Simulation summary

r2SCAN+rVV10 on rev-vdW-DF2 geometries predicts that an ordered monolayer of the thiol C11H22S (R-SH → RS* + H*, R = undec-10-enyl, H* on a surface anion) on bare (0001) surface of α-Al2O3 (coverage 2.56 molecules nm⁻², 1 per surface cell) (remark: this kind of calculation missed its lab check; such changes were mostly too negative) has a change in work function on coating (the step in the vacuum level, with no band bending) of 0.81 eV.